First-principles data

Within PET-MAD-S 1.6+D3(BJ) (machine-learned potential), Cl1 Ga1 S1 (space group P3m1) is found to have an E_f of -1.13 eV per atom.
BaAu4Se3 (space group Cmcm) was studied in DFT (PBEsol), where its E_f equals -0.44 eV per atom.
LaCrSe3 (space group R-3) was studied in r2SCAN+rVV10 (remark: doubtful: it includes the strain energy of another functional's geometry), where its E_f equals -1.50 eV per atom.
Within DFT (PBEsol), Cd5 Mg2 Se2 Te5 (space group R3m) is found to have an E_f of -0.57 eV per atom.